Calculated properties

| crystal | space group | method | remark | mixing energy relative to RbAuI$_{3}$ and RbAuCl$_{3}$ in the C2/m structure [meV atom⁻¹] |
|---|---|---|---|---|
| Rb2Au2I3Cl3 | P1 | revTPSS | doubtful: it includes the strain energy of another functional's geometry | 3.402 |